First-principles data

crystal, symmetry, case, measured, method, remark, result
cubic RuPt, Pm-3m, -, -, r2SCAN meta-GGA, -, density of states within about 0.2 eV of the Fermi energy 1.352 states/eV per atom; mean Fermi speed 4.237 10⁵ m/s
BiSb3S2Se2Te2, Pm, -3.6% uniaxial strain along [100], -, DFT-LDA, -, calculated lowest direct band-gap energy E_dir 0.241 eV
C4H15B11Br6Sn, P-1, -, -, rVV10, -, ΔE_f -0.33 eV atom⁻¹
orthorhombic ScMn2B6, Immm, in the ferromagnetic phase, -, WC, -, net magnetization 0.12 μB/atom
tetragonal TiRh, P4/mmm, -, "a = 2.95, c = 3.36 Å (tetragonally distorted CsCl type); TiRh (phase not stated): density = 8.31 g/cm³", r2SCAN meta-GGA, -, cell parameter a 2.939 Å; lattice constant c 3.410 Å; density ρ 8.502 g/cm^3; average distance from each atom to its closest neighbor 2.688 Å
cubic ordered Ta0.25Nb0.75B, Pm-3m, -, -, r2SCAN+D3(BJ), -, density of states within about 0.2 eV of the Fermi energy 0.205 states/eV per atom
tetragonal CaAg2Se4, I41/a, at a pressure of 3 GPa, -, r2SCAN meta-GGA, -, cell parameter a 7.180 Å; lattice constant c 12.52 Å; density ρ 5.883 g/cm^3; average distance from each atom to its closest neighbor 2.554 Å; shortest bond length from Ag to its first coordination sphere 2.482 Å; maximum first-shell Ag–neighbour separation r_max 2.503 Å
monoclinic AmBr2, P21/c, -, -, EV93, doubtful, CBM effective mass 0.73 m_e